When the reaction Ru(Me-amd)2(CO)2* + O* → Ru(Me-amd)(CO)2* + CH3NC(CH3)(O)NCH3* on Ru(10-15) precovered with 5.9 O per nm² (1.69 nm² cell, Me-amd: N,N'-dimethylacetamidinate) is calculated with harmonic transition-state theory on rev-vdW-DF2 (remark: this method missed its lab check on clean surfaces' barriers; the layer rearranges into a higher form than its reference, and a lower one may exist; the search may have missed a lower arrangement of the layer; the path's real top is probably higher; only an estimate, as no saddle converged; may be too fast, as any rise to the separated fragments isn't counted), the 200 °C forward rate constant per site at unit coverages, log10(k/s⁻¹) is -1.8, the 300 °C forward rate constant per site at unit coverages, log10(k/s⁻¹) is 0.5 and the 400 °C forward rate constant per site at unit coverages, log10(k/s⁻¹) is 2.2. When HCOOH* decomposition to COOH* and H* on the (111) face of iridium carrying 3.1 acetylacetonate groups per square nanometer (1.61 nm² cell, acac: acetylacetonate) is calculated with harmonic transition-state theory on rev-vdW-DF2 (remark: this method missed its lab check on clean surfaces' barriers; the layer rearranges into a lower form than its reference; the layer has a lower arrangement that the search missed; counts from the reactant's rearranged layer; the top may be too high, as its layer is in a higher form than the reactant's; the search may have missed a lower arrangement of the layer), the log10 of the forward rate coefficient in s⁻¹ at 200 °C is 5.1, the log10 of the forward rate coefficient in s⁻¹ at 300 °C is 6.2 and the log10 of the forward rate coefficient in s⁻¹ at 400 °C is 6.9. When the dissociation of Ti(CH3)Cl3* into Ti(CH2)Cl3* and H* on the Si-terminated C54 TiSi2(111) surface precovered with 17.6 Ti atoms/nm² (A = 1.36 nm²) is calculated with harmonic transition-state theory on optB88-vdW//rev-vdW-DF2 (remark: the same calculation in rev-vdW-DF2 missed its lab check on clean surfaces' barriers; the program warned about an electronic state; it may split as it lands; may be too fast, as any rise to the separated fragments isn't counted), the log10 of the forward rate coefficient in s⁻¹ at 200 °C is 9.3, the log10 of the forward rate coefficient in s⁻¹ at 300 °C is 9.9 and the log10 of the forward rate coefficient in s⁻¹ at 400 °C is 10.3. When the surface step C2H2* + O* → CHC* + OH* on the (100) face of rhodium is calculated with harmonic transition-state theory on RPBE//rev-vdW-DF2, the 200 °C forward rate constant per site at unit coverages, log10(k/s⁻¹) is 0.2, the 300 °C forward rate constant per site at unit coverages, log10(k/s⁻¹) is 2.4, the 400 °C forward rate constant per site at unit coverages, log10(k/s⁻¹) is 3.9 and the log10 of the site-normalized backward rate constant in s⁻¹ at unit coverages, 300 °C is 2.1. When the surface step MoI4* + Si* → MoI3* + SiI* on the Mo/Si-terminated (110) surface of tetragonal MoSi2 is calculated with harmonic transition-state theory on optB88-vdW//rev-vdW-DF2 (remark: the same calculation in rev-vdW-DF2 missed its lab check on barriers), the 200 °C forward rate constant per site at unit coverages, log10(k/s⁻¹) is 0.3, the 300 °C forward rate constant per site at unit coverages, log10(k/s⁻¹) is 2.5, the 400 °C forward rate constant per site at unit coverages, log10(k/s⁻¹) is 4.1 and the log10 of the site-normalized backward rate constant in s⁻¹ at unit coverages, 300 °C is 7.7. We ran harmonic transition-state theory on r2SCAN+rVV10//rev-vdW-DF2 on the reaction Zr(N(CH3)2)4* → Zr(CH3NCH2)(N(CH3)2)3* + H* on Al-terminated D023-ZrAl3(110) (remark: the same calculation in rev-vdW-DF2 missed its lab check on barriers; the barrier may be too low, as DFT didn't follow the whole path) and found that its log10 of the forward rate coefficient in s⁻¹ at 200 °C is 5.3, its log10 of the forward rate coefficient in s⁻¹ at 300 °C is 6.7, its log10 of the forward rate coefficient in s⁻¹ at 400 °C is 7.6, its log10 of the site-normalized backward rate constant in s⁻¹ at unit coverages, 300 °C is 2.5 and its log10 of the reactive uptake coefficient per gas-surface collision at T = 300 °C is 0.0. We ran harmonic transition-state theory on rev-vdW-DF2 on the reaction Hf(NH2)Cp2* → HfCp2(NH)* + H* on Hf/N-terminated HfN(100) (remark: this method missed its lab check on barriers) and found that its log10 of the forward rate coefficient in s⁻¹ at 200 °C is 3.0, its log10 of the forward rate coefficient in s⁻¹ at 300 °C is 4.8 and its log10 of the forward rate coefficient in s⁻¹ at 400 °C is 6.0. We ran harmonic transition-state theory on rev-vdW-DF2 on the reaction HCOOH* → COOH* + H* on Mo(110) precovered with 2.3 acac per nm² (1.75 nm² cell, acac: acetylacetonate) (remark: this method missed its lab check on clean surfaces' barriers; the layer has a lower arrangement that the search missed; the saddle is mainly another motion than the bond's breaking) and found that its log10 of the forward rate coefficient in s⁻¹ at 200 °C is 11.6, its log10 of the forward rate coefficient in s⁻¹ at 300 °C is 11.9, its log10 of the forward rate coefficient in s⁻¹ at 400 °C is 12.0 and its log10 of the site-normalized backward rate constant in s⁻¹ at unit coverages, 300 °C is 5.9.